C-type lanthanum sesquioxide, Pd_La, Wyckoff 8a site, 6-fold coordinated by O, mean neighbour distance 2.45 Å by r2SCAN meta-GGA => distance from the Pd atom to its nearest neighbour, O (charge -2) 2.08 Å, displacement of the Pd atom from the lattice site (charge -2) 1.28 Å, distance from the Pd atom to its nearest neighbour, O (charge -3) 2.07 Å, displacement of the Pd atom from the lattice site (charge -3) 1.46 Å
Dy2O3 (Ia-3), Pd on Dy's site, on the 8a site with 6 O neighbours at a mean 2.28 Å by DD-RSH-CAM => distance from the Pd atom to its nearest neighbour, O (charge +3) 1.96 Å, displacement of the Pd atom from the lattice site (charge +3) 0.09 Å, distance from the Pd atom to its nearest neighbour, O (charge +1) 2.03 Å, displacement of the Pd atom from the lattice site (charge +1) 0.00 Å, distance from the Pd atom to its nearest neighbour, O (charge 0) 2.07 Å, displacement of the Pd atom from the lattice site (charge 0) 0.00 Å